Task: estimate the B3LYP-D4/C-PCM result for the second transition state in the aqueous cleavage of the Si-Sb bond of SiH2(OH)-SbH2 (a cluster model of antimony-doped silicon) by OH⁻ with N(CH3)4⁺ (3 further explicit waters, etchant at 1 mol/L, its parts already together, direct path with no adduct; at this point: H transfer).
Answer: Si–Sb distance to the leaving group 4.307 Å and unsigned wavenumber of the imaginary mode 1234 1/cm